Q: What does r²SCAN give for CaPdRhGeP in C2?
A: The calculated density is 6.835 g/cc, the mean nearest-neighbor separation is 2.549 Å, the average distance between Rh and its 4 nearest neighbours is 2.453 Å and the average distance between Pd and its 4 nearest neighbours is 2.453 Å.

Task: estimate the r²SCAN result for Al3In3P2As3Sb in Pmm2.
Answer: calculated density 4.511 g/cc, mean nearest-neighbor separation 2.492 Å, cell length a 4.162 Å, unit-cell edge length b 12.53 Å, lattice parameter c 5.888 Å and average distance between In and its 4 nearest neighbours 2.627 Å

Q: What does HSE06 give for K₂SBr₅Cl in I4mm?
A: The calculated density is 3.265 g/cc, the mean nearest-neighbor separation is 2.696 Å, the cell length a is 7.340 Å, the lattice parameter c is 10.29 Å, the average distance from Cl to the nearest atom is 2.305 Å and the average distance from Br to the nearest atom is 2.472 Å.

Task: estimate the r²SCAN result for Ga₆Al₂PNAs₆ in Amm2.
Answer: calculated density 4.873 g/cc, mean nearest-neighbor separation 2.270 Å, cell length a 7.801 Å, unit-cell edge length b 7.748 Å, lattice parameter c 10.90 Å and average distance between P and its 4 nearest neighbours 2.387 Å